First-principles data

| Compound | System | Method | Remark | Result |
|---|---|---|---|---|
| hydroxylated m-HfO2(-111) surface with terminal OH, bridging OH and H2O coverages of 2.3, 2.3 and 2.3 nm⁻² | surface O atom (bonded to Hf, and to Si of the adsorbate; accepting an H bond from O; 0.3 Å below the adsorbate-free surface's top heavy atom) beside the adsorbed product of the step O-H* + SiH(NMe2)3 → O-SiH(NMe2)2* + HNMe2, adsorption density 0.76 nm⁻² | PBEsol ΔSCF on r2SCAN+rVV10 geometries | its lab check passed, but had no case like this; the product may have lower forms | O 1s core ionization energy (relative to the vacuum level of the surface with no adsorbate, calibrated using one experimental peak) 535.55 eV; O 1s BE shift from the substrate signal 0.66 eV |
| OH-terminated α-cristobalite SiO2(101) bearing 4.9 single Si–OH groups per square nanometer | O atom (in C10H26MoN3O; bonded to H and Mo; accepting 2 H bonds from O, donating an H bond to O) of the adsorbed product of the step O-Mo(NtBu)2(NMe2)* + H2O → O-Mo(NtBu)(NHtBu)(NMe2)(OH)* (earlier: Mo(NtBu)2(NMe2)2 binds at O-H and loses NMe2 as HNMe2), adsorption density 0.61 nm⁻² | r2SCAN ΔSCF on r2SCAN+rVV10 geometries | its lab check passed, but had no case like this; the product may have lower forms | O 1s core ionization energy (relative to the vacuum level of the surface with no adsorbate, calibrated using one experimental peak) 536.43 eV; O 1s BE shift from the substrate signal -1.55 eV; initial-state term of ΔE_B(O 1s) relative to the substrate line -0.87 eV; final-state contribution to the O 1s core-level shift relative to the substrate peak -0.68 eV |